DFT results

Ru2As3 [C2/m]
functional: r2SCAN
perceptual lightness L*: 74
a*: 2
b* value: 2
C*ab: 3

Ca3Zn2Si3 [Cmcm]
functional: r2SCAN
ρλ along the worst axis: 59.8 ×10⁻¹⁶ Ω m²